DFT results

Within TPSS, ordered Si0.5Sn0.5 (P63mc) is found to have a lowest optical phonon at the zone centre (negative if imaginary) of 44.31 cm⁻¹. AuCoSi2As2 (R3m) was studied in MACE-MPA-0 (machine-learned potential), where its lowest optical phonon at the zone centre (negative if imaginary) equals -49.06 cm⁻¹. Within GGA-PBEsol, B6N5P (R3) (under biaxial strain of -3.6% in the (0001) plane, other dimensions fixed) is found to have a lowest optical phonon at the zone centre (negative if imaginary) of 378.7 cm⁻¹, a mean electronic relative permittivity of 5.690, a long-wavelength refractive index (mean over directions) of 2.385 and a birefringence (extraordinary less ordinary index) of 0.092. Within PBE+D3(BJ), P (Cmce) (-0.5% biaxial strain parallel to (010)) is found to have a lowest optical phonon at the zone centre (negative if imaginary) of 87.19 cm⁻¹.